* zirconium chromium aluminum silicide (Zr3CrAl3Si2) (P-62m, hexagonal): DFT-PBEsol lowest Γ-point phonon frequency excluding acoustic modes (imaginary reported as negative) 94.25 cm⁻¹
* C3H6N2S (P21/c, monoclinic), at a pressure of 0.5 GPa: rVV10 lowest Γ-point phonon frequency excluding acoustic modes (imaginary reported as negative) 19.33 cm⁻¹
* LiNbRhTl intermetallic (F-43m, cubic): DFT-r2SCAN lowest Γ-point phonon frequency excluding acoustic modes (imaginary reported as negative) 150.9 cm⁻¹
* Ti6CuTe2 (P-62m): PET-MAD-S 1.6 (machine-learned potential) lowest Γ-point phonon frequency excluding acoustic modes (imaginary reported as negative) 109.6 cm⁻¹
* BaRhSeO6 (P312, trigonal): MACE-MPA-0 (machine-learned potential) lowest Γ-point phonon frequency excluding acoustic modes (imaginary reported as negative) 81.60 cm⁻¹
* magnesium tungsten oxide (MgWO4) (I41/a, tetragonal): PET-OMat-S (machine-learned potential) lowest Γ-point phonon frequency excluding acoustic modes (imaginary reported as negative) -64.13 cm⁻¹
* Sc4GeSe3 (Cmmm, orthorhombic): DFT-PBEsol lowest Γ-point phonon frequency excluding acoustic modes (imaginary reported as negative) 92.07 cm⁻¹
* Ti6W5Rh (Immm): SevenNet-l3i5 (machine-learned potential) lowest Γ-point phonon frequency excluding acoustic modes (imaginary reported as negative) 68.31 cm⁻¹
* MgCd2ZnTe4 (P-42m): DFT-PBEsol lowest Γ-point phonon frequency excluding acoustic modes (imaginary reported as negative) 36.40 cm⁻¹
* Sr2AuP (R3m): N12 lowest Γ-point phonon frequency excluding acoustic modes (imaginary reported as negative) 54.18 cm⁻¹
* C5H10CdN4O4S2 (P212121, orthorhombic), at a pressure of 6 GPa: rVV10 lowest Γ-point phonon frequency excluding acoustic modes (imaginary reported as negative) 37.88 cm⁻¹
* C14H30Cl2N4O8 (P1, triclinic), at a pressure of 4 GPa: r2SCAN+D3(BJ) (remark: doubtful: the cell isn't fully relaxed) lowest Γ-point phonon frequency excluding acoustic modes (imaginary reported as negative) 46.37 cm⁻¹
* Ti3TaCo4Cu4 (Pmm2): EAM (force field) lowest Γ-point phonon frequency excluding acoustic modes (imaginary reported as negative) 73.30 cm⁻¹
* Au2CdSiS3Se (Cm, monoclinic): PET-OMat-S (machine-learned potential) (remark: doubtful: it relaxed to a cell whose proportions differ from the given one's by over 8%) lowest Γ-point phonon frequency excluding acoustic modes (imaginary reported as negative) 35.78 cm⁻¹
* Ba2AsBr (R-3m): SevenNet-l3i5 (machine-learned potential) lowest Γ-point phonon frequency excluding acoustic modes (imaginary reported as negative) 57.83 cm⁻¹
* samarium iridium boride (SmIr3B) (Pm-3m, cubic): SevenNet-l3i5 (machine-learned potential) lowest Γ-point phonon frequency excluding acoustic modes (imaginary reported as negative) -82.29 cm⁻¹